Calculated properties

crystal & symmetry & functional & cell volume per atom [Å3/atom] \\
\hline
NbS8W3 & Pm, #6 & rev-vdW-DF2 & 18.4 \\